Calculations on tetragonal ThPCl [P4/nmm] with r2SCAN yield a ρ_calc of 5.77 g/cm3, a formation energy with respect to competing phases of 238 meV per atom and a cohesive energy of the solid of 5.30 eV/atom.
With r2SCAN, we obtain for tetragonal HgK2O2 [I4/mmm] a ρ_calc of 4.86 g/cm3, a formation energy with respect to competing phases of -239 meV per atom and a cohesive energy of the solid of 2.77 eV/atom.
With r2SCAN+rVV10, we obtain for Mo3Tc2 [R-3m] a ρ_calc of 10.69 g/cm3, a cohesive energy of the solid of 6.21 eV/atom and a N(EF) of 0.889 per eV per atom.
With rev-vdW-DF2, we obtain for orthorhombic AcSbTe [Cmce] a ρ_calc of 7.82 g/cm3, a formation energy with respect to competing phases of -101 meV per atom and a N(EF) of 0.12 per eV per atom.
Calculations on monoclinic SrSb2SeF [P2_1/m] with r2SCAN+rVV10 yield a ρ_calc of 5.84 g/cm3, a formation energy with respect to competing phases of 125 meV per atom, a cohesive energy of the solid of 3.89 eV/atom and a N(EF) of 0.36 per eV per atom.
Calculations on monoclinic IrReSi2 [P2_1] with r2SCAN yield a ρ_calc of 13.17 g/cm3, a cohesive energy of the solid of 6.43 eV/atom and a N(EF) of 0.086 per eV per atom.
With r2SCAN, we obtain for hexagonal Pd3Ni3Ti2 [P6_3/mmc] a ρ_calc of 9.29 g/cm3, a formation energy with respect to competing phases of 73 meV per atom, a cohesive energy of the solid of 4.94 eV/atom and a N(EF) of 0.23 per eV per atom.
Calculations on rhombohedral Mg5Sb2Te2 [R-3m] with optB86b-vdW yield a ρ_calc of 4.35 g/cm3 and a formation energy with respect to competing phases of 35 meV per atom.
Calculations on tetragonal Ir2RbAs2 [I4/mmm] with r2SCAN yield a ρ_calc of 9.04 g/cm3, a formation energy with respect to competing phases of -103 meV per atom, a cohesive energy of the solid of 4.69 eV/atom and a N(EF) of 0.25 per eV per atom.
Calculations on tetragonal ScRbH2O [P4/mmm] with r2SCAN yield a ρ_calc of 3.39 g/cm3.
With r2SCAN, we obtain for hexagonal BiInPt2 [P-6m2] a ρ_calc of 13.75 g/cm3, a formation energy with respect to competing phases of 10 meV per atom, a cohesive energy of the solid of 4.47 eV/atom and a N(EF) of 0.40 per eV per atom.
Calculations on rhombohedral Sb2Po2Se [R-3m] with rev-vdW-DF2 yield a ρ_calc of 7.55 g/cm3, a formation energy with respect to competing phases of -6 meV per atom and a N(EF) of 0.00 per eV per atom.
With r2SCAN, we obtain for tetragonal Cd2Ca2Sr [P4/mbm] a ρ_calc of 3.87 g/cm3, a formation energy with respect to competing phases of 30 meV per atom, a cohesive energy of the solid of 1.89 eV/atom and a N(EF) of 0.80 per eV per atom.
Calculations on monoclinic ZnH4C4O4 [C2] with r2SCAN yield a ρ_calc of 2.21 g/cm3, a formation energy with respect to competing phases of 102 meV per atom and a cohesive energy of the solid of 4.86 eV/atom.
Calculations on orthorhombic SnIn2CsGe3Te2 [Amm2] with PBEsol yield a ρ_calc of 5.44 g/cm3 and a N(EF) of 0.23 per eV per atom.
With r2SCAN+rVV10, we obtain for orthorhombic PNS2 [C222_1] a ρ_calc of 2.40 g/cm3 and a cohesive energy of the solid of 3.80 eV/atom.